intermediate in the aqueous cleavage of the Ge-Ge bond of Ge(GeH3)2(OH)-GeH3 (a cluster model of germanium) by water (helped by H3PO4), 3 further explicit waters, etchant at 1 mol/L, direct path with no adduct; at this point: with the bond broken and a new group on the center | ωB97M-V/SMD//B3LYP-D4 | central Ge atomic charge (IAO): 0.88 e | IAO-derived partial atomic charge on the Ge being displaced: -0.27 e